The (33-1) surface of Zn3TeS2 in Cc was studied in DFT (r2SCAN), where its E$_{surf}$ equals 0.4 J m⁻².

Within DFT (r2SCAN), LuBi3O6 in R-3 is found to have a volume of 17 Å³ per atom.

Within PBEsol+DMFT at 300 K with a fixed double counting, hexagonal iron monogermanide (double counting: fixed, bands: pbesol, kelvin: 300) is found to have a magnetic-ion PDOS normalized to the total DOS at the poorer DMFT gap edge (0 when the gap is absent or determined by a wide band) of 0.00 %.

Within DFT (r2SCAN), Pr2Cu2Ag in Cmmm is found to have an enthalpy of formation of -0.2 eV/atom.

The (10$\bar{1}$1) surface of Th2Zn17-type Sm$_2$Fe$_{15}$Al$_2$ was studied in DFT (r2SCAN), where its electron work function equals 3.7 eV.

hexagonal SrP in P$\bar{6}$2m, hexagonal was studied in diffusion Monte Carlo on cohesion (with LDA's fixed nodes, against r2SCAN+rVV10), where its DMC correction to E$_{coh}$ equals -0.32 eV/atom.

Within DFT (r2SCAN), tetragonal Ba$_2$Sr$_2$As$_2$O in I4/mmm, tetragonal is found to have a volume of 30 Å³ per atom.

Fe2Zn3 in I4/mmm was studied in DFT (r2SCAN), where its bulk modulus B equals 124 GPa.

Within r2SCAN+rVV10, monoclinic Pt$_5$Te$_4$ in P2$_1$/c, monoclinic is found to have a net magnetic moment μ of 0.0 Bohr magnetons per atom.

The (331) surface of Heusler Co$_2$FeGe was studied in DFT (r2SCAN), where its E$_{surf}$ equals 2.2 J m⁻².

Mg6ZnMnO8 in P4/mmm was studied in PBEsol+DMFT at 600 K, where its magnetic-ion contribution to the states at the poorer edge of that gap equals 0.00 %.

hexagonal LaHgGa in P6$_3$mc, hexagonal was studied in DFT (r2SCAN), where its volume equals 25 Å³ per atom.

monoclinic P$_2$TeSe$_2$ in C2/m, monoclinic was studied in hybrid DFT (HSE06), where its calculated direct gap E$_g$^dir equals 1.21 eV.

Within DFT (r2SCAN), Nowotny–Juza lithium zinc phosphide is found to have a net magnetic moment μ of 0.0 Bohr magnetons per atom.

tetragonal MgBeTe$_2$ in I$\bar{4}$2d, tetragonal was studied in diffusion Monte Carlo on cohesion (with LDA's fixed nodes, against r2SCAN), where its DMC correction to E$_{coh}$ equals -0.06 eV/atom.

tetragonal K$_2$ZnSiTe$_4$ in I$\bar{4}$2m, tetragonal was studied in a learned potential, where its energy of the lowest competing structure found in a search relative to this crystal (both relaxed with a machine-learning potential, not DFT) equals 15 meV atom⁻¹.